Calculated properties

TaW2Mo2 (I4/mmm) by MACE-MPA-0 (machine-learned potential) → heat of formation -0.08 eV/atom